Computed values

MACE-MPA-0 (machine-learned potential) predicts that PtIr2PdGe2Si2 in Pm has a speed of sound (shear waves, polycrystal) of 2.389 km s⁻¹ and a Debye temperature from elastic constants of 319.9 K.
PET-OMAD-S (machine-learned potential) gives Sc<sub>3</sub>Cu<sub>2</sub>AuSi<sub>3</sub> in No. 38 a speed of sound (shear waves, polycrystal) of 3.424 km s⁻¹ and a Debye temperature from elastic constants of 451.3 K.
PET-MAD-S 1.6 (machine-learned potential) predicts that CdHg<sub>3</sub>Zn<sub>2</sub>Te<sub>6</sub> in No. 1 has a speed of sound (shear waves, polycrystal) of 1.554 km s⁻¹ and a Debye temperature from elastic constants of 161.8 K.
PET-MAD-S 1.6 (machine-learned potential) gives Ba<sub>4</sub>Y<sub>2</sub>ScInSe<sub>10</sub> in No. 8 a speed of sound (shear waves, polycrystal) of 2.003 km s⁻¹ and a Debye temperature from elastic constants of 213.3 K.
MACE-MPA-0 (machine-learned potential) predicts that EuLu<sub>3</sub>Hg<sub>2</sub>Cd<sub>2</sub> in No. 115 has a speed of sound (shear waves, polycrystal) of 1.586 km s⁻¹ and a Debye temperature from elastic constants of 178.7 K.
MACE-MPA-0 (machine-learned potential) predicts that SnPb<sub>5</sub>S<sub>4</sub>Se<sub>2</sub> in No. 65 has a speed of sound (shear waves, polycrystal) of 1.731 km s⁻¹ and a Debye temperature from elastic constants of 189.9 K.
DFT (PBEsol) gives LuThAl<sub>6</sub> in No. 187 a speed of sound (shear waves, polycrystal) of 2.821 km s⁻¹ and a Debye temperature from elastic constants of 346.0 K.
PET-OMat-S (machine-learned potential) gives ordered Al<sub>0.25</sub>Ga<sub>0.75</sub>N in No. 215 a speed of sound (shear waves, polycrystal) of 4.569 km s⁻¹ and a Debye temperature from elastic constants of 668.6 K.
SevenNet-0 (machine-learned potential) predicts that Cs<sub>2</sub>Ni<sub>2</sub>PdSe<sub>4</sub> in No. 12 has a speed of sound (shear waves, polycrystal) of 1.057 km s⁻¹ and a Debye temperature from elastic constants of 115.8 K.
DFT-LDA gives SnGeSi6 in Cm a speed of sound (shear waves, polycrystal) of 4.058 km s⁻¹ and a Debye temperature from elastic constants of 483.1 K.
PET-OMat-S (machine-learned potential) gives ordered Cd<sub>0.2</sub>Zn<sub>0.8</sub>Te<sub>0.1</sub>S<sub>0.5</sub>Se<sub>0.4</sub> in No. 6 a speed of sound (shear waves, polycrystal) of 2.289 km s⁻¹ and a Debye temperature from elastic constants of 265.6 K.
DFT (PBEsol) predicts that ordered Lu<sub>3</sub>Al<sub>0.5</sub>Ga<sub>0.5</sub>O<sub>6</sub> in No. 148 has a speed of sound (shear waves, polycrystal) of 2.862 km s⁻¹ and a Debye temperature from elastic constants of 411.1 K.
PET-MAD-S 1.6+D3(BJ) (machine-learned potential) predicts that Hg4Te3Se in P-43m has a speed of sound (shear waves, polycrystal) of 1.184 km s⁻¹ and a Debye temperature from elastic constants of 123.5 K.
SevenNet-0 (machine-learned potential) predicts that Sn2SiGeO8 in P1 has a speed of sound (shear waves, polycrystal) of 2.033 km s⁻¹ and a Debye temperature from elastic constants of 252.3 K.
DFT (PBEsol) predicts that YNbO4 in P2/c has a speed of sound (shear waves, polycrystal) of 3.521 km s⁻¹ and a Debye temperature from elastic constants of 511.9 K.
MACE-MPA-0+D3(BJ) (machine-learned potential) predicts that Y<sub>7</sub>ScIn<sub>4</sub>N<sub>12</sub> in No. 139 has a speed of sound (shear waves, polycrystal) of 4.027 km s⁻¹ and a Debye temperature from elastic constants of 554.7 K.